Calculated properties

| formula | symmetry | system | measured | theory | remark | E_form [eV per atom] |
|---|---|---|---|---|---|---|
| Co1 Mn4 Ni3 | Im-3m | - | - | PBEsol | - | 0.04 |
| Sn1 Ti2 | I4/mmm | - | - | BEEF-vdW | - | -0.28 |
| As8 Mo2 Nb1 Ta1 | Pm | - | - | r²SCAN | - | -0.42 |
| Hf2 S5 Te3 Zr2 | Pm | ultrathin sheet, 1L | - | r²SCAN+D3(BJ)-ATM | - | -1.48 |
| Co1 Ni1 Pd1 Pt3 Si6 | Pm | - | - | PET-OMat-S (machine-learned potential) | - | -0.51 |
| Ag4 Ge1 Hg2 S8 Si1 | Pm | - | - | PBEsol | - | -0.31 |
| Ag1 B2 Cu1 Se4 | I-4 | - | - | PBEsol | - | -0.08 |
| Bi1 Sb2 Te4 | R-3m | ultrathin sheet, 1L | - | LDA | - | -0.03 |
| Cd2 Se1 Te2 Zn1 | Cm | - | - | r²SCAN | - | -0.63 |
| Ge1 Hf1 Ni1 | F-43m | - | - | r²SCAN | - | -0.80 |
| Ba1 Hf1 O8 V2 | P-3m1 | - | - | r²SCAN | - | -3.10 |
| Bi1 Mn1 P3 Ru1 | Pm | - | - | vdW-DF-cx | doubtful: it includes the strain energy of another functional's geometry | -0.19 |
| C2 Ti1 Zr2 | C2/m | - | - | r²SCAN | - | -0.88 |
| Cr1 Li1 Se2 | R-3m | - | - | r²SCAN+rVV10 | - | -1.10 |
| S2 Si1 | Pna21 | - | S2 Si1 (Ibam): formation enthalpy -250.6 kJ/mol, or -0.8658 eV/atom (298 K) | LDA | doubtful: it includes the strain energy of another functional's geometry | -0.70 |
| Hf1 Nb3 Rh12 | Im-3m | - | - | PBEsol | - | -0.61 |
| Te4 V1 Zr1 | P2/m | ultrathin sheet, 1L | - | r²SCAN+D3(BJ) | - | -0.61 |
| ordered Ta0.75Nb0.25Pt3 | Fmm2 | - | - | PET-OMat-S (machine-learned potential) | - | -0.72 |
| Cd2HgZn3S6 | Pm | - | - | r²SCAN+D3(BJ) | doubtful: it includes the strain energy of another functional's geometry | -0.82 |
| Ba2VN3 | Cmce | - | - | PBEsol | - | -1.18 |
| Ca1 Mg1 P2 Se3 Te3 | P1 | - | - | SCAN | doubtful: it includes the strain energy of another functional's geometry | -0.66 |
| Pd5 Zn6 | C2/m | - | - | SOGGA | doubtful: it includes the strain energy of another functional's geometry | -0.47 |
| Ag1 Ba1 F6 | C2/m | - | - | HSE06 | doubtful: it includes the strain energy of another functional's geometry | -1.96 |
| Ca1 O2 Pb3 Po2 | Imma | - | - | LDA | doubtful: it includes the strain energy of another functional's geometry | -1.05 |